Sc3Ru3GaGe2 (#189) | DFT-r2SCAN | wavelength (dip in reflectance) 520 nm | reflectance (dip in reflectance) 46 %
HfTi2C3 (P-3m1) | DFT-r2SCAN | elastic constant (C11) 504 GPa | elastic constant (C12) 126 GPa | elastic constant (C13) 130 GPa | elastic constant (C33) 498 GPa | elastic constant (C44) 191 GPa | elastic constant (C14) 3.2 GPa